- MgPd2Sn (space group Fm-3m), wavelength: 633, thickness: 10: PBE, from the optical spectrum plasma frequency of the conduction electrons 7.14 eV
- PbTi2O5 (space group Pmmn): DFT-r2SCAN atomic volume 13.8 Å³ per atom
- K3NaCl4 (space group Pm-3m): DFT-r2SCAN ε∞ 2.28, frequency of the lowest-lying optical mode 15 cm⁻¹, ω_max(Γ) with LO–TO splitting 225 cm⁻¹, frequency of Na vibrating in phase with its periodic images 81 cm⁻¹
- LiBaSb (space group P63/mmc): r2SCAN+rVV10 electron effective mass m* 0.40 m0
- cubic Ca2Pd (space group Fm-3m): DFT-PBE formation enthalpy -0.49 eV/atom
- tetragonal NbRu3Y2 (space group P4/mmm): DFT-r2SCAN mass per unit volume 8.72 g/cm³, ΔE vs. competing phases 1 meV atom⁻¹, E_coh 5.95 eV/atom, N(EF) 0.29 per eV per atom
- rhombohedral S2SmTl (space group R-3m): DD-RSH-CAM (remark: 4f levels left out) computed DD-RSH-CAM direct–fundamental gap difference Eg,dir − Eg 0.87 eV
- Sr2SnSiO6 (space group Fm-3m): DFT-r2SCAN mass per unit volume 6.09 g/cm³, ΔE vs. competing phases 133 meV atom⁻¹, E_coh 5.60 eV/atom
- orthorhombic BaCd5Zn2 (space group Immm): DFT-r2SCAN mass per unit volume 7.26 g/cm³, ΔE vs. competing phases 37 meV atom⁻¹, E_coh 1.50 eV/atom, N(EF) 0.44 per eV per atom
- hexagonal HfN2Nb (space group P63/mmc): DFT-PBEsol e-ph-limited resistivity at 300 K, minimised over current direction 30.39 micro-ohm cm, ratio of the resistivity along the least conductive direction to that along the most conductive 1.98, phonon-limited electrical resistivity at 77 K from the Ziman formula 5.41 micro-ohm cm, relative temperature coefficient of the electron-phonon resistivity, d(ln ρ)/dT, at 300 K 0.42 % per K, Drude relaxation time at 300 K 3.7 fs, plasma frequency (PBEsol) 5.39 eV
- cubic thallium indium diselenide (space group Fd-3m): r2SCAN+rVV10 frequency of the lowest-lying optical mode 37 cm⁻¹, ω_max(Γ) with LO–TO splitting 179 cm⁻¹
- KSCN (space group Ima2): GW (G₀W₀@r2SCAN) computed energy gap 7.05 eV
- NaAuSe (space group Cmme): r2SCAN, of the electrons alone, at long wavelengths birefringence 0.729, optical index n 2.312
- thortveitite-type magnesium pyrophosphate: DFT-HSE06 computed energy gap 7.56 eV
- tetragonal GeHLaSc (space group I4/mmm): DFT-PBEsol resistivity of a square wire of width 8 nm at 300 K 53.8 micro-ohm cm
- triclinic CuF6FeLi2 (space group P1): r2SCAN+U formation enthalpy -2.57 eV/atom
- cubic La3Se3SnY (space group Pm-3m): r2SCAN+rVV10 formation enthalpy -1.83 eV/atom
- orthorhombic BrClF2K2 (space group Cmcm), gap: HSE06, wavelength: 532, thickness: 500: r2SCAN+rVV10 with independent particles and HSE06's gap, at long wavelengths index of refraction n(λ → ∞) at the independent-particle level 1.56, independent-particle birefringence Δn in the long-wavelength limit 0.486
- Li2AlCl5 (space group P-1): r2SCAN+rVV10 static k value 6.5
- monoclinic Cl2Li3N3 (space group C2/m): DFT-r2SCAN (remark: without LO-TO splitting) ω_max(Γ) 2207 cm⁻¹
- K3Mg2Cl7 (space group I4/mmm): r2SCAN+rVV10 static k value 8.6
- rhombohedral As4Pt2SrY3 (space group R3m): DFT-PBEsol atomic volume 22.6 Å³ per atom
- tetragonal SSnTh (space group P4/nmm): DFT-r2SCAN computed energy gap 0.00 eV
- hexagonal dicalcium nitride (space group P63/mmc): r2SCAN+rVV10 formation enthalpy -0.92 eV/atom